Computed values

orthorhombic PrMnO<sub>3</sub>
functional: r²SCAN+U fit to orders
magnon bandwidth W from a fit to the energies of magnetic configurations: 164 meV
paramagnetic Curie temperature θ<sub>p</sub> by total-energy mapping of magnetic orders: 622 K
spin stiffness D (fit to magnetic orderings): 190 meV Å²
experiment: Curie-Weiss temperature 5 K (antiferromagnetic sample with about 4% Mn4+)